Q: What does GGA-PBEsol give for tetragonal CoGa₂Se₄ (I-42m, #121)?
A: The highest Gamma-point phonon wavenumber of the calculated cell is 274.1 1/cm and the largest atomic spin magnetic moment is 2.026 μ_B.

Q: What does MS-PBEl give for BaSrTe2O8 (R-3)?
A: The formation energy is -1.63 eV per atom.